Relaxed structures from a DFT study of N on O's site near the interface of amorphous Al2O3 on amorphous InGa3Zn2O8

They can include metastable forms and reference structures, such as a clean host or a free molecule. Learned potentials proposed many of the starting structures, and made any amorphous part.

A periodic cell (Al52Ga30In10NO157Zn20, net moment 1 μB), relaxed in r2SCAN:
270
Lattice="11 0 0 0 11 0 0 0 25.3497" pbc="T T T"
Ga 8.362 3.89 0.228
O 7.864 9.36 0.227
O 0.279 9.888 0.291
In 2.512 3.887 0.436
Zn 7.562 0.311 0.718
Zn 3.598 0.643 0.68
O 5.594 7.188 0.727
Ga 9.582 9.075 0.932
Ga 5.54 5.232 0.957
Ga 3.443 7.331 1.016
O 5.779 3.175 1.208
O 8.947 5.449 1.154
O 3.681 5.451 1.172
O 1.514 7.71 1.207
In 10.98 6.174 1.251
O 8.982 2.805 1.605
O 2.974 2.26 1.665
Zn 10.925 2.848 1.698
O 3.287 10.068 1.733
O 0.352 0.966 1.776
Zn 1.43 9.688 1.915
O 8.973 10.538 2.141
O 6.257 0.312 2.179
O 0.788 4.445 2.321
O 9.856 7.78 2.328
Ga 6.029 2.061 2.606
O 6 5.498 2.797
Zn 8.288 6.385 2.754
O 3.927 7.788 2.808
O 7.25 7.971 3.131
Ga 10.271 0.362 3.176
Zn 8.689 3.655 3.272
Ga 2.8 1.972 3.444
Ga 5.615 7.262 3.384
Ga 3.842 9.826 3.459
In 7.277 9.991 3.482
O 0.362 9.81 3.61
O 4.627 2.49 3.841
Zn 4.739 4.523 3.837
O 7.279 2.425 3.912
O 0.924 6.693 3.88
Ga 10.684 8.052 3.97
O 2.848 0.308 4.131
Ga 1.259 4.786 4.077
O 10.001 1.859 4.285
O 8.723 5.225 4.293
Zn 2.762 7.118 4.329
O 5.407 9.712 4.406
O 1.757 2.93 4.572
O 3.11 5.199 4.674
O 8.666 10.678 4.92
O 2.938 8.884 5.056
Zn 1.586 10.32 5.139
Ga 8.291 1.517 5.203
O 5.166 7.184 5.221
Ga 5.455 2.424 5.547
O 5.876 4.224 5.545
O 10.014 7.987 5.649
O 0.511 4.678 5.822
Zn 10.664 2.905 5.886
Ga 4.598 8.822 6.005
O 6.624 1.119 6.078
In 7.797 5.016 6.181
Zn 4.772 5.737 6.358
O 8.721 2.858 6.496
In 2.409 3.826 6.533
Zn 10.753 6.32 6.598
O 4.032 2.427 6.738
In 9.14 9.594 6.705
O 0.526 10.282 6.693
O 4.523 10.436 6.998
O 7.107 9.193 7.209
O 0.936 2.432 7.448
Ga 6.298 10.818 7.385
O 9.227 5.668 7.494
O 1.346 7.048 7.462
N 6.349 5.99 7.625
O 3.596 5.088 7.728
Zn 1.497 0.556 7.784
O 4.206 8.043 7.814
Ga 0.847 8.729 7.778
O 8.877 0.278 8.095
Ga 4.439 1.928 8.454
In 8.041 2.244 8.491
O 10.114 8.838 8.489
O 6.133 1.194 8.686
Zn 2.884 6.703 8.722
Ga 3.861 9.786 8.69
In 6.212 7.835 8.768
O 3.153 0.745 8.908
O 2.015 9.566 8.876
Ga 5.411 4.85 8.952
O 7.133 4.049 9.106
Ga 0.376 2.731 9.223
Zn 8.814 5.129 9.274
O 9.659 3.223 9.553
O 5.509 9.723 9.612
O 0.257 0.878 9.736
O 4.498 3.308 9.662
O 1.614 3.956 9.83
Ga 9.591 10.949 9.807
O 4.805 6.307 9.983
O 7.783 7.377 10.035
Ga 9.515 7.922 9.955
Zn 1.918 0.048 10.38
O 10.052 6.234 10.41
Zn 6.31 0.249 10.562
O 8.206 1.021 10.575
O 2.055 6.946 10.611
Ga 3.082 3.35 10.833
O 9.821 9.495 11.009
In 0.743 5.394 11.209
O 3.017 9.793 11.298
O 2.46 1.747 11.514
In 9.168 2.598 11.693
Zn 7.875 6.31 11.746
Ga 4.459 6.36 11.79
Ga 2.201 8.291 11.891
O 5.324 1.027 12.053
O 0.011 3.533 12.077
O 8.209 4.455 12.145
O 3.532 4.671 12.056
O 6.103 6.885 12.433
Zn 3.687 0.158 12.515
O 10.296 1.047 12.819
Ga 1.072 1.542 12.78
Ga 9.872 9.123 12.864
O 3.505 7.477 12.973
O 8.531 7.839 12.986
O 0.649 8.346 13.009
O 0.67 5.656 13.312
Ga 6.194 1.86 13.404
O 1.979 0.045 13.483
Ga 6.767 8.237 13.546
O 8.039 2.106 13.627
O 5.995 3.672 13.675
Zn 4.112 4.118 13.776
Al 7.837 4.091 13.834
O 6.589 10.034 13.776
Al 0.17 4.066 13.855
O 1.385 2.781 14.043
Al 0.731 7.079 14.289
O 9.731 10.027 14.461
Ga 9.461 0.941 14.589
O 9.548 4.019 14.597
O 7.517 5.607 14.797
Al 3.772 7.511 14.812
O 4.223 5.708 15.01
O 5.534 1.358 15.116
O 5.79 7.617 15.095
O 3.415 9.311 15.09
Al 2.044 10.476 15.126
O 2.125 6.83 15.283
Al 6.502 10.843 15.312
O 10.368 7.289 15.351
O 3.328 3.435 15.521
Al 5.897 5.793 15.624
Al 8.804 6.498 15.726
Al 1.525 2.513 15.818
O 8.089 0.378 15.917
O 10.579 1.907 15.889
O 0.859 4.303 15.865
Al 2.563 5.145 15.858
O 2.345 0.951 16.041
Al 9.989 9.001 15.97
O 0.729 9.658 16.037
O 8.3 8.218 16.093
Al 4.836 2.699 16.167
Al 9.866 3.572 16.382
O 5.865 4.129 16.48
O 5.785 9.809 16.521
Al 6.631 8.216 16.743
Al 4.119 9.365 16.736
O 9.055 5.191 16.935
O 8.167 2.879 16.961
O 4.121 7.653 17.024
O 6.742 6.375 17.183
Al 7.383 4.431 17.365
Al 8.053 1.217 17.48
O 2.663 5.308 17.606
O 4.404 1.952 17.665
O 2.977 10.204 17.659
O 1.645 2.577 17.765
Al 1.226 9.634 17.767
Al 2.78 1.033 17.913
O 10.275 9.13 18.094
O 10.423 3.482 18.194
Al 2.95 6.981 18.152
O 1.492 7.968 18.236
O 6.629 0.623 18.338
Al 1.29 4.344 18.346
O 9.458 0.826 18.485
Al 0.023 1.812 18.526
O 6.94 8.547 18.47
O 0.997 0.223 18.577
O 0.221 5.743 18.592
Al 7.343 6.843 18.936
Al 9.562 5.07 18.952
Al 10.848 7.448 18.956
O 7.608 4.788 19.088
O 9.091 6.879 19.086
Al 5.232 1.567 19.217
Al 9.549 10.256 19.344
Al 6.473 10.07 19.388
O 3.491 0.951 19.673
O 4.821 9.359 19.662
O 3.55 6.802 19.783
O 6.061 2.918 20.135
O 1.978 4.247 20.073
O 6.053 6.446 20.094
O 0.568 1.906 20.243
O 8.057 10.085 20.233
Al 1.084 0.159 20.475
Al 6.241 4.706 20.529
O 5.806 0.47 20.63
Al 5 7.836 20.646
O 2.202 9.75 20.595
O 9.88 4.707 20.676
O 0.281 7.508 20.679
Al 3.878 10.485 20.678
Al 3.032 5.497 20.828
O 10.539 10.325 20.77
Al 1.395 3.034 21.252
O 4.46 4.603 21.394
Al 6.662 1.823 21.489
Al 0.131 5.837 21.538
Al 1.823 8.156 21.539
O 6.346 8.581 21.624
O 1.887 6.248 21.935
O 3.682 8.193 21.895
Al 7.704 9.569 21.897
O 8.343 2.342 21.979
O 7.279 4.879 22.036
Al 8.967 4.213 22.149
O 1.098 0.411 22.273
O 2.773 2.45 22.262
O 0.492 3.973 22.403
O 4.005 10.931 22.488
Al 10.721 10.178 22.593
Al 4.215 3.397 22.671
O 9.193 9.054 22.723
O 9.863 6.035 22.77
O 7.195 0.096 22.859
O 5.709 2.461 22.851
O 0.913 8.833 23.045
Al 2.57 0.821 23.052
O 5.08 6.379 23.442
Al 8.53 1.355 23.471
Al 6.656 5.762 23.45
Al 4.288 7.9 23.496
Al 5.464 10.798 23.53
Al 9.324 7.471 23.558
O 10.032 0.471 23.885
O 9.322 3.762 23.948
Al 0.089 3.957 24.082
O 7.655 7.107 24.055
O 5.454 9.139 24.154
O 4.101 3.489 24.432
O 2.152 0.537 24.705
O 2.959 8.005 24.651
Al 5.754 2.592 24.775
O 6.693 4.576 24.835
Al 1.134 8.384 24.792
O 5.168 0.86 24.905
O 7.582 1.909 24.875
O 0.97 5.159 25.005
O 10.346 7.695 24.996
O 0.559 2.585 25.095
Al 6.646 8.191 25.075
Al 0.445 0.741 25.245

A periodic cell (Al52Ga30In10NO157Zn20, net moment 1 μB), relaxed in r2SCAN:
270
Lattice="11 0 0 0 11 0 0 0 25.3497" pbc="T T T"
Ga 8.363 3.901 0.231
O 7.865 9.353 0.205
O 0.278 9.879 0.276
In 2.511 3.885 0.428
Zn 7.569 0.299 0.707
Zn 3.598 0.639 0.668
O 5.587 7.186 0.706
Ga 5.542 5.227 0.946
Ga 9.579 9.06 0.919
Ga 3.449 7.33 1.005
O 8.954 5.463 1.128
O 5.788 3.172 1.197
O 3.683 5.447 1.17
O 1.521 7.711 1.205
In 10.988 6.173 1.261
O 2.973 2.252 1.643
O 8.974 2.808 1.593
O 0.364 0.951 1.742
Zn 10.923 2.835 1.676
O 3.29 10.063 1.721
Zn 1.425 9.704 1.907
O 8.976 10.51 2.128
O 6.29 0.316 2.185
O 0.786 4.43 2.312
O 9.849 7.773 2.317
Ga 6.076 2.071 2.598
Zn 8.276 6.332 2.745
O 6.013 5.497 2.783
O 3.942 7.79 2.798
Ga 10.265 0.376 3.135
O 7.267 7.955 3.127
Ga 2.831 1.964 3.425
Zn 8.811 3.538 3.352
Ga 5.626 7.257 3.378
Ga 3.849 9.827 3.446
In 7.295 9.978 3.487
O 0.358 9.815 3.613
O 4.649 2.482 3.809
Zn 4.73 4.513 3.803
O 0.891 6.679 3.857
O 7.249 2.435 3.974
Ga 10.669 8.058 3.953
O 2.851 0.3 4.121
Ga 1.272 4.749 4.067
O 9.928 1.865 4.171
O 8.739 5.189 4.294
Zn 2.725 7.124 4.267
O 5.412 9.709 4.399
O 1.835 2.955 4.548
O 3.135 5.239 4.647
O 2.938 8.868 5.042
O 8.677 10.639 4.953
Zn 1.589 10.315 5.137
Ga 8.358 1.494 5.205
O 5.237 7.187 5.227
Ga 5.523 2.413 5.495
O 5.839 4.235 5.529
O 10.005 7.99 5.648
O 0.625 4.764 5.841
Ga 4.596 8.801 5.983
O 6.648 1.082 6.07
In 7.737 5.058 6.13
Zn 4.732 5.746 6.322
O 8.602 2.821 6.545
In 2.435 3.766 6.492
Zn 10.352 3.568 6.617
Zn 10.807 6.415 6.571
O 4.07 2.392 6.695
In 9.157 9.605 6.739
O 0.59 10.288 6.746
O 4.522 10.405 6.999
O 7.135 9.184 7.272
O 9.427 5.304 7.39
Ga 6.296 10.799 7.353
O 1.373 7.073 7.508
O 0.883 2.574 7.576
N 6.397 5.993 7.585
O 3.624 5.045 7.721
Zn 1.392 0.692 7.757
O 4.224 8.014 7.786
Ga 0.89 8.756 7.847
O 8.912 0.284 8.139
Ga 4.408 1.883 8.415
In 7.982 2.219 8.55
O 10.126 8.783 8.474
O 6.096 1.138 8.695
Zn 2.92 6.686 8.712
Ga 3.857 9.743 8.675
O 3.076 0.725 8.833
In 6.211 7.81 8.781
Ga 5.385 4.816 8.892
O 2.059 9.44 9.032
O 7.12 4.069 9.089
Zn 8.814 5.168 9.254
Ga 0.389 2.753 9.398
O 9.634 3.216 9.583
O 4.5 3.256 9.637
O 5.474 9.668 9.655
O 0.258 0.876 9.796
O 1.655 3.982 9.899
O 4.841 6.281 9.932
O 7.856 7.195 9.94
Ga 9.572 10.979 9.862
Ga 9.548 7.902 9.972
O 10.206 6.237 10.294
Zn 1.948 0.024 10.369
Zn 6.254 0.222 10.58
O 8.161 1.031 10.601
O 2.27 6.909 10.726
Ga 3.128 3.325 10.853
O 9.773 9.484 11.01
In 0.816 5.419 11.245
O 3.048 9.828 11.375
O 2.453 1.737 11.515
In 9.137 2.62 11.712
Zn 7.744 6.302 11.744
Ga 4.32 6.412 11.717
Ga 2.216 8.344 11.954
O 5.301 1.062 12.059
O 10.998 3.537 12.069
O 3.544 4.666 12.057
O 8.19 4.484 12.152
O 6.002 6.966 12.351
Zn 3.674 0.199 12.577
O 10.271 1.049 12.81
Ga 1.051 1.536 12.776
O 8.461 7.847 12.947
Ga 9.828 9.104 12.873
O 3.474 7.49 13.043
O 0.613 8.331 12.993
O 0.684 5.65 13.329
Ga 6.184 1.878 13.411
O 1.944 0.048 13.506
Ga 6.693 8.257 13.517
O 8.027 2.122 13.63
O 5.994 3.688 13.688
Al 7.826 4.108 13.843
Zn 4.122 4.16 13.784
O 6.553 10.055 13.768
Al 0.161 4.062 13.856
O 1.372 2.776 14.037
Al 0.726 7.081 14.297
O 9.713 10.024 14.457
Ga 9.448 0.942 14.587
O 9.536 4.03 14.591
O 7.5 5.626 14.79
Al 3.755 7.521 14.862
O 4.206 5.718 15.04
O 5.517 1.37 15.118
O 5.78 7.625 15.094
O 3.401 9.33 15.113
Al 2.029 10.485 15.148
O 2.1 6.837 15.317
O 10.345 7.296 15.331
Al 6.482 10.852 15.312
O 3.313 3.441 15.518
Al 5.885 5.802 15.634
Al 8.785 6.508 15.729
Al 1.514 2.516 15.815
O 8.074 0.382 15.909
O 10.566 1.911 15.878
O 0.842 4.301 15.859
Al 2.545 5.145 15.865
Al 9.977 9.006 15.973
O 0.711 9.664 16.044
O 2.337 0.961 16.05
O 8.294 8.227 16.1
Al 4.819 2.709 16.171
Al 9.857 3.576 16.378
O 5.855 4.135 16.484
O 5.775 9.815 16.523
Al 6.627 8.227 16.743
Al 4.11 9.38 16.757
O 9.041 5.195 16.927
O 8.157 2.881 16.953
O 4.101 7.66 17.015
O 6.734 6.385 17.181
Al 7.376 4.429 17.366
Al 8.04 1.219 17.477
O 2.651 5.305 17.611
O 4.391 1.959 17.668
O 2.957 10.213 17.669
O 1.63 2.584 17.767
Al 1.209 9.637 17.776
Al 2.765 1.043 17.921
Al 2.934 6.981 18.15
O 10.265 9.132 18.097
O 10.407 3.485 18.191
O 1.478 7.97 18.238
O 6.617 0.625 18.333
Al 1.279 4.346 18.355
O 9.447 0.831 18.479
Al 0.008 1.819 18.532
O 6.93 8.55 18.471
O 0.98 0.23 18.578
O 0.209 5.744 18.586
Al 7.334 6.847 18.938
Al 9.552 5.071 18.955
Al 10.837 7.448 18.96
O 7.601 4.788 19.085
O 9.081 6.88 19.086
Al 5.223 1.567 19.216
Al 9.543 10.263 19.342
Al 6.463 10.071 19.395
O 4.804 9.36 19.642
O 3.478 0.955 19.676
O 3.543 6.801 19.776
O 6.058 2.914 20.131
O 1.969 4.251 20.075
O 6.044 6.443 20.09
O 0.558 1.912 20.246
O 8.053 10.097 20.227
Al 1.075 0.163 20.474
Al 6.233 4.702 20.526
O 5.795 0.466 20.623
Al 4.991 7.838 20.633
O 2.189 9.749 20.586
O 9.877 4.704 20.674
O 0.274 7.502 20.68
Al 3.866 10.481 20.672
Al 3.03 5.499 20.826
O 10.532 10.328 20.767
Al 1.392 3.034 21.254
O 4.455 4.597 21.385
Al 6.661 1.813 21.485
Al 0.13 5.83 21.543
Al 1.816 8.156 21.535
O 6.342 8.595 21.591
O 1.888 6.252 21.933
O 3.678 8.201 21.883
Al 7.704 9.572 21.89
O 8.341 2.341 21.968
O 7.274 4.876 22.028
Al 8.961 4.209 22.145
O 1.095 0.413 22.269
O 2.771 2.45 22.259
O 0.496 3.983 22.401
O 4.002 10.929 22.478
Al 10.716 10.175 22.59
Al 4.215 3.394 22.667
O 9.19 9.049 22.715
O 7.192 0.1 22.843
O 5.707 2.456 22.844
O 9.858 6.027 22.769
Al 2.569 0.82 23.044
O 0.911 8.833 23.039
Al 6.652 5.76 23.441
O 5.077 6.38 23.415
Al 8.533 1.362 23.465
Al 4.283 7.898 23.484
Al 5.462 10.798 23.519
Al 9.322 7.467 23.554
O 10.03 0.467 23.873
O 9.318 3.75 23.94
O 7.649 7.107 24.037
Al 0.084 3.96 24.078
O 5.453 9.136 24.134
O 4.106 3.489 24.427
O 2.957 7.998 24.639
O 2.154 0.526 24.693
Al 5.758 2.584 24.769
O 6.695 4.579 24.826
Al 1.133 8.379 24.787
O 5.167 0.854 24.897
O 7.577 1.898 24.866
O 0.968 5.158 25.004
O 10.348 7.687 24.987
O 0.563 2.58 25.074
Al 6.643 8.19 25.06
Al 0.447 0.734 25.224

A periodic cell (Al52Ga30In10NO157Zn20, charge +1), relaxed in r2SCAN:
270
Lattice="11 0 0 0 11 0 0 0 25.3497" pbc="T T T"
Ga 8.374 3.866 0.216
O 7.878 9.364 0.249
O 0.318 9.903 0.305
In 2.538 3.894 0.429
Zn 7.546 0.313 0.67
Zn 3.632 0.633 0.686
O 5.606 7.199 0.739
Ga 9.616 9.088 0.915
Ga 5.563 5.24 0.956
Ga 3.486 7.34 1.042
O 8.977 5.434 1.114
O 5.811 3.169 1.222
O 3.705 5.45 1.2
In 10.995 6.185 1.192
O 1.547 7.712 1.217
O 9 2.781 1.599
O 3.017 2.268 1.668
Zn 10.941 2.884 1.67
O 0.407 1.006 1.777
O 3.353 10.056 1.759
Zn 1.495 9.68 1.906
O 9.031 10.538 2.143
O 6.287 0.309 2.159
O 0.803 4.485 2.302
O 9.891 7.776 2.303
Ga 6.027 2.042 2.615
Zn 8.325 6.349 2.714
O 6.03 5.484 2.8
O 3.979 7.773 2.862
Ga 10.335 0.376 3.148
O 7.306 7.934 3.139
Zn 8.687 3.572 3.276
Ga 2.805 1.962 3.438
Ga 5.67 7.236 3.43
In 7.338 9.967 3.408
Ga 3.911 9.816 3.491
O 0.429 9.832 3.604
Zn 4.733 4.504 3.787
O 4.633 2.484 3.868
O 0.985 6.748 3.941
Ga 10.727 8.09 3.919
O 7.254 2.37 3.969
Ga 1.276 4.84 4.04
O 2.908 0.31 4.146
O 8.763 5.171 4.244
O 9.972 1.813 4.294
Zn 2.816 7.159 4.418
O 5.505 9.724 4.394
O 1.742 2.946 4.54
O 3.139 5.208 4.692
O 8.604 10.637 4.963
O 3.098 8.902 5.138
Zn 1.678 10.27 5.145
Ga 8.273 1.461 5.258
O 5.344 7.161 5.301
O 5.895 4.238 5.512
Ga 5.487 2.412 5.565
O 10.041 8.043 5.594
Zn 10.705 2.902 5.78
O 0.494 4.708 5.773
Ga 4.865 8.873 6.038
In 7.816 4.952 6.105
O 6.663 1.195 6.282
Zn 4.796 5.686 6.339
O 8.768 2.882 6.487
In 2.379 3.872 6.484
Zn 10.747 6.364 6.481
In 8.949 9.441 6.66
O 0.574 10.385 6.669
O 4.04 2.546 6.759
O 4.633 10.497 7.031
O 6.934 9.024 7.127
O 9.12 5.907 7.346
O 0.918 2.514 7.418
O 1.237 7.156 7.44
Zn 1.53 0.674 7.681
O 3.431 5.263 7.684
Ga 0.782 8.856 7.736
Ga 6.411 10.792 7.671
O 4.308 8.025 7.833
N 6.367 5.446 8.006
O 8.497 0.161 8.085
Ga 4.39 1.943 8.449
In 7.964 2.33 8.42
O 10.05 9.003 8.498
Ga 3.904 9.802 8.637
Zn 2.711 6.972 8.742
O 6.093 1.373 8.816
O 7.204 4.433 8.839
In 6.196 7.68 8.806
O 3.103 0.74 8.857
O 2.082 9.442 8.879
Ga 4.804 4.952 8.97
Zn 8.991 5.25 9.132
Ga 0.306 2.747 9.189
O 9.579 3.284 9.474
O 5.643 9.847 9.487
O 0.169 0.862 9.592
O 4.347 3.326 9.693
Ga 9.501 10.932 9.725
O 1.536 3.958 9.841
O 4.625 6.435 10.046
O 7.789 7.427 10.045
Ga 9.514 7.999 9.973
Zn 1.849 0 10.294
O 10.1 6.31 10.319
O 8.209 1.09 10.536
Zn 6.303 0.345 10.624
O 1.967 7.004 10.642
Ga 2.942 3.32 10.908
O 9.794 9.549 11.021
In 0.708 5.427 11.237
O 2.995 9.813 11.279
O 2.349 1.684 11.478
In 9.147 2.615 11.707
Zn 7.82 6.323 11.735
Ga 4.381 6.391 11.869
Ga 2.155 8.339 11.922
O 5.265 1.074 12.077
O 10.958 3.578 12.071
O 8.163 4.474 12.12
O 3.462 4.673 12.073
O 6.055 6.919 12.415
Zn 3.651 0.153 12.516
O 10.255 1.049 12.821
Ga 1.036 1.476 12.82
Ga 9.833 9.148 12.882
O 3.444 7.516 13.018
O 8.491 7.862 12.963
O 0.602 8.365 13.022
O 0.651 5.672 13.326
Ga 6.159 1.889 13.432
O 1.958 0.004 13.501
O 8.006 2.124 13.614
Ga 6.735 8.256 13.554
O 5.968 3.704 13.668
Zn 4.085 4.126 13.792
Al 7.813 4.118 13.825
O 6.556 10.057 13.774
Al 0.155 4.075 13.87
O 1.374 2.773 14.014
Al 0.707 7.096 14.305
O 9.706 10.043 14.479
Ga 9.425 0.954 14.603
O 9.518 4.025 14.585
O 7.496 5.632 14.786
Al 3.745 7.533 14.867
O 4.199 5.725 15.009
O 5.506 1.377 15.132
O 5.772 7.632 15.101
O 3.412 9.333 15.117
Al 2.036 10.477 15.16
O 2.094 6.848 15.307
Al 6.474 10.857 15.32
O 10.34 7.302 15.358
O 3.303 3.446 15.523
Al 5.878 5.807 15.625
Al 8.777 6.514 15.737
Al 1.507 2.523 15.808
O 0.837 4.31 15.818
O 8.06 0.4 15.918
O 10.56 1.923 15.872
Al 2.533 5.157 15.857
O 2.33 0.968 16.042
Al 9.973 9.013 15.988
O 0.714 9.664 16.049
O 8.282 8.237 16.096
Al 4.81 2.717 16.186
Al 9.837 3.58 16.378
O 5.846 4.145 16.48
O 5.774 9.819 16.534
Al 6.623 8.23 16.754
Al 4.111 9.382 16.767
O 9.037 5.199 16.93
O 8.145 2.89 16.962
O 4.095 7.66 17.015
O 6.732 6.388 17.182
Al 7.366 4.442 17.37
Al 8.033 1.23 17.49
O 2.642 5.312 17.603
O 4.383 1.968 17.681
O 2.956 10.222 17.667
O 1.625 2.595 17.76
Al 1.207 9.643 17.782
Al 2.76 1.05 17.923
O 10.264 9.142 18.102
O 10.406 3.493 18.189
Al 2.932 6.984 18.155
O 1.479 7.978 18.248
O 6.612 0.633 18.345
Al 1.286 4.35 18.37
O 9.446 0.841 18.484
Al 0.007 1.828 18.536
O 6.931 8.554 18.479
O 0.982 0.239 18.581
O 0.217 5.747 18.603
Al 7.338 6.852 18.944
Al 9.554 5.077 18.954
Al 10.84 7.454 18.968
O 7.599 4.799 19.091
O 9.086 6.886 19.083
Al 5.218 1.576 19.228
Al 6.467 10.079 19.401
Al 9.549 10.275 19.35
O 3.474 0.961 19.686
O 4.809 9.369 19.653
O 3.551 6.808 19.777
O 6.057 2.925 20.142
O 1.995 4.252 20.077
O 6.054 6.456 20.106
O 0.569 1.922 20.247
O 8.057 10.104 20.234
Al 1.088 0.174 20.479
Al 6.24 4.714 20.536
O 5.797 0.475 20.638
Al 4.999 7.848 20.642
O 2.198 9.756 20.599
O 9.878 4.718 20.677
O 0.272 7.516 20.691
Al 3.874 10.491 20.683
Al 3.041 5.509 20.833
O 10.54 10.345 20.777
Al 1.415 3.037 21.253
O 4.468 4.617 21.405
Al 6.668 1.825 21.489
Al 0.136 5.839 21.542
Al 1.826 8.162 21.539
O 6.346 8.608 21.613
O 1.891 6.26 21.933
O 3.688 8.197 21.897
Al 7.714 9.582 21.897
O 8.352 2.348 21.963
O 7.285 4.883 22.041
Al 8.969 4.208 22.141
O 1.107 0.428 22.28
O 2.788 2.458 22.272
O 0.509 3.985 22.39
O 4.012 10.932 22.494
Al 10.732 10.188 22.596
Al 4.231 3.405 22.675
O 9.203 9.062 22.726
O 9.879 6.028 22.789
O 7.214 0.11 22.86
O 5.72 2.465 22.855
O 0.932 8.849 23.049
Al 2.584 0.829 23.055
Al 8.558 1.379 23.462
Al 6.671 5.77 23.455
O 5.098 6.393 23.458
Al 4.304 7.913 23.497
Al 5.48 10.805 23.521
Al 9.339 7.477 23.552
O 10.048 0.479 23.897
O 9.342 3.735 23.935
Al 0.107 3.965 24.064
O 7.672 7.116 24.06
O 5.476 9.149 24.153
O 4.126 3.497 24.439
O 2.183 0.546 24.714
O 2.989 8.02 24.669
Al 5.77 2.599 24.776
O 6.706 4.579 24.84
Al 1.172 8.401 24.789
O 5.201 0.86 24.91
O 7.6 1.929 24.866
O 1.003 5.164 24.98
O 10.373 7.716 24.985
O 0.587 2.6 25.088
Al 6.659 8.197 25.076
Al 0.475 0.755 25.244
